DFT results

Calculations on the reaction Mo(acac)3* → Mo(CH3C(O)CC(CH3)O)(acac)2* + H* on Mo(110) predosed with 24.0 B per nm² (1.75 nm² cell, acac: acetylacetonate) with harmonic transition-state theory on RPBE//rev-vdW-DF2 (remark: the search may have missed a lower arrangement of the layer; may be too fast, as any rise to the separated fragments isn't counted) yield a log10 of the fraction of gas-phase collisions with the surface that lead to reaction at 300 °C of -21.8.
With HSE06 + one-dimensional multiphonon theory, we obtain for a substitutional S impurity at the O site in HZO (Pc) (O site, 2 Hf + 1 Zr neighbours at a mean 2.11 Å, net moment 1 μB at charge +1 and 0 μB at charge 0) (remark: one charge is never the lowest (negative U); the host also self-traps holes; such values missed their lab check badly, and real capture can be far faster) a direct nonradiative multiphonon hole capture cross section at T = 300 K, initial charge state 0 of 2.5e-16 cm², a direct nonradiative multiphonon hole capture cross section at T = 150 K, initial charge state 0 of 1.9e-16 cm², a direct nonradiative multiphonon hole capture cross section at T = 450 K, initial charge state 0 of 3.6e-16 cm², a Cp (300 K, direct multiphonon capture, defect charge q = 0 before capture) of 1.8e-09 cm³/s and an apparent activation energy Eσ for hole capture at charge 0, from the cross-section near 300 K of 0.02 eV.
With ωB97X-D3(BJ), we obtain for the gas-phase silylation Pt(CH3)2(cod) + Si2Cl6 → Pt(SiCl3)(CH3)(cod) + SiCl3CH3 (cod: 1,5-cyclooctadiene) a S(TS) − ΣS(isolated starting reactants) at 298 K and 1 bar for step 1 of 2 on the singlet path of -215.5 J/(mol K) and a ZPE contribution to ΔH‡ referenced to infinitely separated reactants (singlet channel, step 1 of 2) of 10.0 kJ/mol.
Calculations on a substitutional Mn impurity at the B site in boron nitride (F-43m) (net charge -1, spin state S = 5/2, defect symmetry ~Td) with r²SCAN on HSE06 geometries yield a net unpaired spin on all boron atoms combined of 0.28 electrons, a net unpaired spin on all manganese atoms combined of 4.08 electrons and a net unpaired spin on all nitrogen atoms combined of 0.64 electrons.
Calculations on the P21/c monoclinic phase of ZrO2 with Y dopants at 12.5% of cation sites and charge-neutralizing O vacancies at 3.12% of sites (epitaxial constraint: polar phase (001), biaxial strain -2%, orientation of lowest energy for this phase, 1 SQS, Zr28Y4O62) with HSE06 on r²SCAN+rVV10 geometries (remark: not checked against measurements) yield a computed electronic band gap (counting any defect levels) of 5.14 eV.
With r²SCAN+rVV10//rev-vdW-DF2, we obtain for NH3 on Ru(0001) + 1.9 Me-amd/nm² precoverage (1.59 nm² cell, Me-amd: N,N'-dimethylacetamidinate) (remark: the same calculation in rev-vdW-DF2 missed its lab check on clean surfaces; the clean surface's cell may differ in width) a change in adsorbate binding energy from the clean surface (positive = weakened, negative = strengthened) of 0.27 eV.
Calculations on the gas-phase protolysis Rh(CH2CHCHCH2)Cp + HCl → Rh(CH2CHCHCH2)Cl + CpH with ωB97X-D3(BJ) yield a S(products) − S(reactants) at 298 K and 1 bar of 43.8 J/(mol K) and a zero-point vibrational energy contribution to the heat of reaction of 6.9 kJ/mol.
Calculations on purple plague (Fm-3m) (C1 fluorite lattice, fully relaxed shear along [110] on the (001) plane) with DFT-PBEsol yield a shear stress (true) at 1.4% applied shear strain of 0.69 GPa, a shear stress (true) at 3.5% applied shear strain of 1.70 GPa, a shear stress (true) at 7% applied shear strain of 3.55 GPa and a shear stress (true) at 10.5% applied shear strain of 5.49 GPa.
With DFT-PBEsol, we obtain for the 8-formula-unit BaZrO3 perovskite supercell with 1 Na substituted for Ba and 1 F for O (lowest-energy arrangement found, fully relaxed cell, space group Amm2, pseudocubic a ≤ b ≤ c) (remark: the same calculation in r2SCAN+rVV10 missed its lab check; the cell is polar, so this may be a frozen ferroelectric's response; its symmetry isn't settled) a soft-mode wavenumber along a of 18 cm^-1, a soft phonon frequency for polarization along b of 18 cm^-1, a soft-mode frequency ωs in the c direction of 62 cm^-1, a proportion of the ionic dielectric response along a arising from the soft phonon of 0.64, a fractional soft-mode contribution to ε_ion along b of 0.64 and a relative contribution of the soft mode to the lattice dielectric constant along c of 0.23.
Calculations on Al(CH3)3 adsorbed on Al/Ir-terminated IrAl(110) precovered with 7.8 CH3 per nm² (1.02 nm² cell) with rev-vdW-DF2 (remark: an adsorbed state may be short-lived) yield a total net Bader charge summed over the adsorbate atoms of -0.01 e, a ΔWF on adsorption of 0.25 eV and a highest unscaled harmonic adsorbate frequency ω_max of 3002 cm^-1.
Calculations on zinc oxide (P63mc) (wurtzite, uniaxial tension along [2-1-13], all other stress components relaxed) with DFT-r2SCAN yield a length of the most stretched Zn–O bond at 20.3% tensile strain of 2.079 Å and a length of the most stretched Zn–O bond at 20.6% tensile strain of 2.075 Å.
Calculations on a substitutional Hg impurity at the Sn site in tetragonal rutile tin dioxide (charge -1, spin 1/2, about C2h symmetry, nucleus: Sn with 6 O at 2.05 to 2.07 Å, 6.73 Å from the atom with the most spin, mean of 2 alike) with DFT-HSE06 (remark: the isotropic part lacks core polarization) yield a tin-119 hyperfine tensor eigenvalue with the smallest absolute value of -10.6 MHz, a principal ¹¹⁹Sn hyperfine coupling constant of intermediate magnitude of -10.9 MHz and a largest-magnitude ¹¹⁹Sn A-tensor principal component of -18.3 MHz.
With ωB97M-V/SMD//B3LYP-D4, we obtain for aqueous-phase scission of the molybdenum–oxygen bond in MoO2(OH)-OMoO2OH (a molecular model for MoO3) by HF (microsolvated with 1 extra explicit H₂O, c(etchant) = 1 mol L⁻¹, new group adds to the metal first) (remark: this method missed its lab check; no saddle was found, so a constrained structure stands in for it; includes the metal's uptake of water; the metal may hold too few waters; forms with a further bridge, which can be much lower, were left out) an electronic energy change from the isolated reactants to transition state 2 (Mo-O bond dissociation) of -25.3 kJ/mol.
Calculations on an In atom (bonded to 7 O; to 6 O without the defect; 2.59 Å from the defect) at interstitial H (charge -1; as a hydroxyl; nearest metals In at 2.6 Å, In at 2.7 Å, In at 2.7 Å, In at 2.9 Å and In at 2.9 Å) in amorphous-phase In2O3 with DFT-r2SCAN (remark: such values missed their lab check, which had only other elements; a learned potential made the glass; metals trap two of the electrons, and in HSE06 such forms are almost never as stable as charge +1; includes a lasting rearrangement of the glass) yield a nuclear quadrupole interaction constant C_Q(¹¹⁵In) of 185 MHz and a quadrupole asymmetry parameter η of 0.54.
Calculations on a Si dangling bond (backed by three O) with B in place of the Si near the interface of nitrided SiO2 on Si(001) (5.9 Å into the a-SiO2 from interface 1) with DFT-r2SCAN (remark: one site in one model; not checked against measurements) yield a passivation reaction energy (negative if exothermic) exchanging atoms with α-rhombohedral B and Si (Fermi level at mid-gap of Si) of -1.06 eV.
Calculations on palladium at a Σ = 19 (331)[1-10] symmetrical tilt boundary in an fcc copper bicrystal (solute coverage of one atom per 1.11 nm²) with DFT-r2SCAN (remark: only its sign was checked against measurements) yield a Rice-Wang strengthening energy per solute atom (positive = strengthening, negative = embrittling), solute in its most stable site on either fracture surface of 0.06 eV and a change in work of separation per area, solute in the most favourable surface site on either side of the fracture of 0.01 J/m2.
Calculations on a Cl atom (in Cl3Si; bonded to Si; one of 6 alike) of the adsorbed product of the step Si2Cl6 → SiCl3* + SiCl3* (SiCl3 = trichlorosilyl) on bare (110) face of GaAs (areal coverage of 0.74 per square nanometer) with r²SCAN ΔSCF on r²SCAN+rVV10 geometries (remark: its lab check passed, but had no case like this; the product may have lower forms) yield a BE(Cl 2p3/2) relative to E_vac of the surface prior to adsorption (single-line experimental calibration) of 204.31 eV.
Calculations on an α-In2Se3-type monolayer of Ga2Te3 (in a form with sixfold metals and the middle anion centred (AbCaB), on its own relaxed lattice) with r²SCAN+rVV10 (remark: not checked against measurements; the gap closes away from the polar form, so it's sensitive to the k-mesh; the polar form is unstable) yield a relative energy with respect to the polar structure of 336.81 meV per 5-atom cell.
Calculations on interstitial O in β-Ga2O3 (C2/m) (net spin 1 μB at charge +1 and 0 μB at charge 0) with DFT-r2SCAN (remark: from an extrapolated curve; such values missed their lab check) yield a reorganization energy in charge state +1, from the optimized geometry of charge state 0 of 1.21 eV and a Huang–Rhys factor S for relaxation in charge state +1 from the geometry of charge state 0 of 37.
Calculations on the Ni2Al3(10-11) surface reaction AlH(N(CH3)2) → AlH + N(CH3)2 (Al termination, all species adsorbed) with r²SCAN+rVV10//rev-vdW-DF2 (remark: the same calculation in rev-vdW-DF2 missed its lab check) yield an activation barrier relative to the adsorbed reactant of 0.78 eV.
Calculations on the gas-phase dissociative ionization e⁻ + CoCp(PMe3) → CoCp + PMe3⁺ + 2 e⁻ with B2GP-PLYP-D3(BJ)//ωB97X-D3(BJ) (remark: not checked against measurements) yield a thermochemical onset at 0 K of 9.83 eV.
With DFT-r2SCAN, we obtain for Cl on S's site next to interstitial H in zinc-blende ZnS (F-43m) (charge 0, C2v symmetry, local vibrational mode: the 2nd highest of 4, a bend or wag of H across its bonds to Zn and Zn) a vibrational frequency in the harmonic approximation of 882 cm^-1, a harmonic wavenumber for a supercell of 64 lattice sites with single-k-point sampling of 880 cm^-1, a harmonic LVM frequency ω after D-for-H substitution at the defect of 634 cm^-1 and a harmonic frequency for ³⁷Cl substituted for ³⁵Cl on the defect Cl of 881 cm^-1.
With ωB97M-V//ωB97X-D3(BJ), we obtain for the gas-phase dissociative ionization e⁻ + Ge(NH2)(dmamp) → Ge(NH2) + dmamp⁺ (rearranged) + 2 e⁻ (dmamp: 1-dimethylamino-2-methyl-2-propoxo) (remark: not checked against measurements) a thermochemical onset at 0 K of 8.77 eV.
Calculations on the (110) surface of HfSi2 (Cmcm) (C49 structure, axes c < a < b, 17.7 Å slab, relaxed in the 1×1 cell, cut between atomic planes 0.70 Å apart, with Si outermost on both sides, on one of the slab's two faces, for the Si atom 1.45 Å below the outermost atom) with DFT-r2SCAN (remark: r2SCAN probably overstates the clean faces' magnetism; may depend on the slab's thickness; the slab may have begun to change phase, so it may depend on the thickness) yield a z − z_bulk (z along the outward surface normal) of -0.04 Å, a magnitude of the lateral shift from the unrelaxed bulk position of 0.02 Å, a net Bader charge of -0.58 e, a nearest-neighbour Si-Si distance of 2.366 Å and a magnetic moment on the atom of 0.00 μB.